{"formula": "ZrAuGaAl", "sg": "Pmmm, #47", "xc": "DFT-r2SCAN", "calculated electronic band gap [eV]": 0.0}
{"formula": "Sr2RuNbO6", "sg": "I4/m, #87", "xc": "DFT-r2SCAN", "reflectance at 450 nm [%]": 27, "reflectance at 550 nm [%]": 30, "reflectance at 633 nm [%]": 28, "reflectance at 650 nm [%]": 26}